Calculated properties

crystal; method; remark; segregation energy from the same defect in bulk IrAl (negative if bound) [eV]
diffusion of the pair of substitutional Zr and a vacancy on Al sites along the Σ5 (310)[001] symmetric tilt grain boundary in CsCl-type IrAl; GGA-PBEsol; not checked against measurements; -2.10